First-principles data

We ran LC-ωPBE-D3(BJ)/SMD//B3LYP-D4 on F⁻-mediated splitting of In(OH)F(H2O)-OIn(OH)2(H2O) (In2O3 model cluster) at its In–O bond under aqueous conditions (explicit solvation by 3 further H2O, 1 mol dm⁻³ etchant, mechanism in which the metal first coordinates the new ligand) (remark: this method missed its lab check; includes the metal's uptake of water; the metal may hold too few waters; forms with a further bridge, which can be much lower, were left out) and found that its free energy of the pre-reaction complex with respect to the isolated reactants at 25 °C is -40.5 kJ mol⁻¹ and its ΔGPC relative to isolated reactants (T = 25 °C) is -19.1 kJ mol⁻¹.
We ran ωB97M-V/SMD//B3LYP-D4 on Si-H bond cleavage in Si(SiH3)3-H (Si cluster model) by aqueous HF (1 explicit waters beyond the reactants, c(etchant) = 1 mol/L, direct, no adduct) (remark: this method missed its lab check) and found that its free energy of the pre-reaction complex with respect to the isolated reactants at 25 °C is 23.8 kJ mol⁻¹, its Gibbs free energy of activation for Si–F bond formation, Si–H bond cleavage and 2 H transfers at 25 °C relative to the separated reactants is 153.4 kJ mol⁻¹ and its ΔGPC relative to isolated reactants (T = 25 °C) is -28.0 kJ mol⁻¹.
When aqueous Ge-O scission with HF2⁻ as the etching species (GeH(SiH3)2-OH cluster for SiGe) (microsolvated by 3 extra waters, 1 mol/L etchant, associative route) is calculated with r2SCAN-D4/SMD//B3LYP-D4 (remark: this method missed its lab check), the free energy of the pre-reaction complex with respect to the isolated reactants at 25 °C is 15.4 kJ mol⁻¹, the G(first intermediate, adduct) − G(separated reactants) at 25 °C is 31.9 kJ mol⁻¹, the Gibbs free energy change from the isolated reactants to the second transition state (involving 2 H transfers) at 25 °C is 34.8 kJ mol⁻¹, the G_rel of intermediate 2 (adduct, 25 °C, reference: reactants at infinite separation) is 20.9 kJ mol⁻¹ and the ΔGPC relative to isolated reactants (T = 25 °C) is 8.3 kJ mol⁻¹.
We ran ωB97M-V/SMD//B3LYP-D4 on the H3PO4-assisted reaction of H2O with SiH2(SiH3)-H (Si cluster model) that breaks the Si–H bond in aqueous solution (reactants plus 3 explicit H2O, etchant conc. 1 M, direct non-adduct route) (remark: this method missed its lab check) and found that its free energy of the pre-reaction complex with respect to the isolated reactants at 25 °C is 31.3 kJ mol⁻¹, its Gibbs free energy of activation for Si–O bond formation, Si–H bond cleavage and 3 H transfers at 25 °C relative to the separated reactants is 136.0 kJ mol⁻¹ and its ΔGPC relative to isolated reactants (T = 25 °C) is -25.2 kJ mol⁻¹.
We ran ωB97M-V/SMD//B3LYP-D4 on the wet-etch step in which F⁻, with NH4⁺ present, breaks the Si-Si bond of Si(OH)2-Si on an edge of a ten-atom silicon cluster terminated by H (cluster model of the (100) Si face), in aqueous solution (3 extra explicit H2O, [preassociated etchant] = 1 M, associative mechanism) (remark: this method missed its lab check) and found that its free energy of the pre-reaction complex with respect to the isolated reactants at 25 °C is 10.2 kJ mol⁻¹, its Gibbs free energy of the first transition state (Si-F bond formation) relative to the separated reactants at 25 °C is 33.2 kJ mol⁻¹, its G(first intermediate, adduct) − G(separated reactants) at 25 °C is 21.6 kJ mol⁻¹, its ΔG‡ of TS2 (Si–Si scission, 25 °C) measured from the separated reactants is 27.8 kJ mol⁻¹, its relative Gibbs energy ΔG of INT2 (bond cleaved, incoming group bound to the central atom, 25 °C, separated reactants as zero) is 11.0 kJ mol⁻¹ and its Gibbs energy ΔG of transition state 3 (hydrogen transfer step) with respect to infinitely separated reactants at 25 °C is 23.9 kJ mol⁻¹.
We ran ωB97M-V/C-PCM//B3LYP-D4 on the aqueous cleavage of the Si-C bond of Si(OH)3-CH2OH (a cluster model of a low-k film, as made or after a plasma) by HF2⁻ (3 further explicit waters, etchant at 1 mol/L, associative path) (remark: this method missed its lab check) and found that its free energy of the pre-reaction complex with respect to the isolated reactants at 25 °C is 6.6 kJ mol⁻¹.
We ran r2SCAN-D4/SMD//B3LYP-D4 on SiH(GeH3)(OH)–GeH3 + H2O (aqueous Si–Ge cleavage assisted by H3PO4, SiGe cluster model) (reactants plus 3 explicit H2O, etchant conc. 1 M, direct non-adduct route) (remark: this method missed its lab check) and found that its free energy of the pre-reaction complex with respect to the isolated reactants at 25 °C is 10.3 kJ mol⁻¹, its first-step Gibbs energy barrier relative to the infinitely separated reactants (Si–O bond making, Si–Ge bond breaking and H transfer, 25 °C) is 90.7 kJ mol⁻¹, its free energy at 25 °C of the bond-cleaved intermediate with a new group on the centre, relative to the isolated reactants is 72.1 kJ mol⁻¹, its Gibbs free energy change from the isolated reactants to the second transition state (involving 2 H transfers) at 25 °C is 61.2 kJ mol⁻¹ and its ΔGPC relative to isolated reactants (T = 25 °C) is -53.9 kJ mol⁻¹.
When In–As bond oxidation in In(OH)2(H2O)-AsH2 (InAs cluster model) by aqueous H2O2 (etchant conc. 1 M, multistep oxidation, 0 extra explicit H2O) is calculated with LC-ωPBE-D3(BJ)/SMD//B3LYP-D4 (remark: this method missed its lab check; includes the metal's uptake of water; the metal may hold too few waters), the free energy of the pre-reaction complex with respect to the isolated reactants at 25 °C is 7.2 kJ mol⁻¹, the Gibbs energy of the first transition state relative to the separated reactants (As-O forms, O-O breaks and H transfer, 25 °C) is 145.7 kJ/mol, the ΔG(INT1) relative to the separated reactants, bond intact and no new ligand but water on the metal after oxidant cleavage, 25 °C is -245.0 kJ mol⁻¹, the ΔG_INT2 vs. infinitely separated reactants, intact bond and no new non-aqua ligand at the metal after oxidant scission, 25 °C is -268.0 kJ mol⁻¹, the Gibbs energy of the third activated complex (In-O bond forming) minus the summed Gibbs energies of the individual reactants at 25 °C is -252.2 kJ mol⁻¹ and the Gibbs energy of the third intermediate relative to the separated reactants (with the bond whole and a new group other than water on the metal after the oxidant has split, 25 °C) is -260.1 kJ/mol.
When the aqueous cleavage of the Ta-O bond of TaO(OH)2-OTaO(OH)2 (a cluster model of Ta2O5) by OH⁻ (4 further explicit waters, etchant at 1 mol/L, hydrolysis) is calculated with PBE0-D3(BJ)/SMD//B3LYP-D4 (remark: this method missed its lab check; includes the metal's uptake of water; the metal may hold too few waters; forms with a further bridge, which can be much lower, were left out), the free energy of the pre-reaction complex with respect to the isolated reactants at 25 °C is -120.5 kJ mol⁻¹, the ΔG(separated reactants → TS) at 25 °C for Ta–O rupture is -67.8 kJ mol⁻¹ and the ΔGPC relative to isolated reactants (T = 25 °C) is -85.7 kJ mol⁻¹.
When F⁻-mediated splitting of Hf(OH)F2-OHf(OH)3 (HfO2 model cluster) at its Hf–O bond under aqueous conditions (explicit solvation by 3 further H2O, 1 mol dm⁻³ etchant, mechanism in which the metal first coordinates the new ligand) is calculated with r2SCAN-D4/SMD//B3LYP-D4 (remark: this method missed its lab check; includes the metal's uptake of water; the metal may hold too few waters; forms with a further bridge, which can be much lower, were left out), the free energy of the pre-reaction complex with respect to the isolated reactants at 25 °C is -83.9 kJ mol⁻¹, the Gibbs free energy of the first transition state (Hf-F bond formation) relative to the separated reactants at 25 °C is -71.6 kJ mol⁻¹, the ΔG of the intermediate vs. separated reactants (bond intact, new ligand other than H2O on the metal, 25 °C) is -154.3 kJ mol⁻¹, the Gibbs free energy of TS2 (Hf–O bond cleavage) relative to the separated reactants at 25 °C is -86.2 kJ mol⁻¹ and the ΔGPC relative to isolated reactants (T = 25 °C) is -108.9 kJ mol⁻¹.
When the aqueous cleavage of the Ge-Ge bond of Ge(OH)-Ge at a corner of a ten-atom cage cut from germanium and capped with H, as on a (111) face (a cluster model of germanium) by HF (3 further explicit waters, etchant at 1 mol/L, associative path) is calculated with ωB97M-V/SMD//B3LYP-D4 (remark: this method missed its lab check), the free energy of the pre-reaction complex with respect to the isolated reactants at 25 °C is 15.1 kJ mol⁻¹, the Gibbs free energy of the first transition state (Ge-F bond formation) relative to the separated reactants at 25 °C is 98.7 kJ mol⁻¹, the G(first intermediate, adduct) − G(separated reactants) at 25 °C is 89.9 kJ mol⁻¹, the relative Gibbs energy ΔG of INT2 (bond cleaved, incoming group bound to the central atom, 25 °C, separated reactants as zero) is 125.9 kJ mol⁻¹, the Gibbs energy ΔG of transition state 3 (hydrogen transfer step) with respect to infinitely separated reactants at 25 °C is 128.8 kJ mol⁻¹ and the ΔGPC relative to isolated reactants (T = 25 °C) is 10.1 kJ mol⁻¹.
We ran DLPNO-CCSD(T)/CBS//B3LYP-D4 plus ωB97M-V/SMD solvation on the solution-phase oxidation by HO2⁻ of the Si–Si linkage in SiF3–SiH2OH (a cluster mimicking silicon, with water as solvent) (stepwise oxidative pathway, 1 M etchant, 3 added explicit waters) (remark: this method missed its lab check) and found that its free energy of the pre-reaction complex with respect to the isolated reactants at 25 °C is -20.0 kJ mol⁻¹, its ΔG‡(TS1) relative to separated reactants (Si–O formation + 3 H transfers, 25 °C) is 5.2 kJ mol⁻¹, its G(adduct intermediate) − G(separated reactants) at 25 °C is -55.9 kJ mol⁻¹, its Gibbs free energy of TS2 (Si–O bond formation, Si–Si and O–O bond cleavage, 3 H transfers) relative to the separated reactants at 25 °C is -35.1 kJ mol⁻¹ and its ΔGPC relative to isolated reactants (T = 25 °C) is -654.9 kJ mol⁻¹.
When F⁻-induced Ge-Ge bond breaking in GeH2(GeH3)-GeH3 (a germanium cluster model) in water (1 explicit waters beyond the reactants, c(etchant) = 1 mol/L, direct, no adduct) is calculated with PBE0-D3(BJ)/SMD//B3LYP-D4 (remark: this method missed its lab check; with so few waters the separated reactants lie too high, so the etchant seems too reactive), the free energy of the pre-reaction complex with respect to the isolated reactants at 25 °C is 24.7 kJ mol⁻¹, the free energy at 25 °C of the bond-cleaved intermediate with a new group on the centre, relative to the isolated reactants is 104.8 kJ mol⁻¹, the G_rel of the second TS (H transfer and Ge–O bond formation, 25 °C, zero at the isolated reactants) is 127.1 kJ mol⁻¹ and the ΔGPC relative to isolated reactants (T = 25 °C) is 65.0 kJ mol⁻¹.
When Ge–H cleavage of GeH2(GeH3)-H by NH2O⁻ (germanium cluster model, aqueous) (microsolvated by 3 extra waters, 1 mol/L etchant, associative route) is calculated with PBE0-D3(BJ)/SMD//B3LYP-D4 (remark: this method missed its lab check), the free energy of the pre-reaction complex with respect to the isolated reactants at 25 °C is 26.6 kJ mol⁻¹, the Gibbs energy of activation for TS1 measured from the separated reactants (Ge-O formation and H transfer, 25 °C) is 84.7 kJ mol⁻¹, the G(first intermediate, adduct) − G(separated reactants) at 25 °C is 80.2 kJ mol⁻¹, the relative Gibbs energy ΔG of INT2 (bond cleaved, incoming group bound to the central atom, 25 °C, separated reactants as zero) is 112.3 kJ mol⁻¹, the Gibbs energy ΔG of transition state 3 (hydrogen transfer step) with respect to infinitely separated reactants at 25 °C is 120.4 kJ mol⁻¹ and the ΔGPC relative to isolated reactants (T = 25 °C) is 32.4 kJ mol⁻¹.
We ran ωB97M-V/SMD//B3LYP-D4 on the W–N hydrolysis step in wet etching of surface-oxidized tungsten nitride by pure water (WO2(OH)-NHWO2OH cluster) (hydrolysis pathway, in pure water, 3 extra water molecules treated explicitly) (remark: this method missed its lab check; includes the metal's uptake of water; the metal may hold too few waters; forms with a further bridge, which can be much lower, were left out) and found that its free energy of the pre-reaction complex with respect to the isolated reactants at 25 °C is -56.7 kJ mol⁻¹, its ΔG(separated reactants → TS) at 25 °C for W–N rupture is -29.8 kJ mol⁻¹ and its ΔGPC relative to isolated reactants (T = 25 °C) is -103.0 kJ mol⁻¹.
We ran LC-ωPBE-D3(BJ)/SMD//B3LYP-D4 on the aqueous cleavage of the Ge-H bond of GeH2(SiH3)-H (a cluster model of SiGe) by acid hydrolysis with H3O⁺ (3 further explicit waters, etchant at 1 mol/L, direct path with no adduct) (remark: this method missed its lab check) and found that its free energy of the pre-reaction complex with respect to the isolated reactants at 25 °C is 32.3 kJ mol⁻¹, its Gibbs free energy of activation for Ge–O bond formation, Ge–H bond cleavage and 2 H transfers at 25 °C relative to the separated reactants is 154.2 kJ mol⁻¹ and its ΔGPC relative to isolated reactants (T = 25 °C) is 34.8 kJ mol⁻¹.